Calculations on Hf₅Ir₂Cu₃AlSn₄ (P1) (temperature: 300, doping: 20) with a constant relaxation time in r2SCAN with spin-orbit coupling yield a CRTA Seebeck coefficient α at an n-type carrier density of 10²⁰ cm⁻³ and 300 K of -140 μV K⁻¹ and a thermopower at 300 K for hole doping of 10²⁰ cm⁻³ within the constant scattering time approximation of 216 μV K⁻¹.